formula	symmetry	method	net moment [μB/atom]
Ca2ZnCoSi4O12	C2	PBE+U	0.15